Computed values

[EAM (force field)] Fe5Co6Pt2Cu (P4mm): bulk modulus B = 203 GPa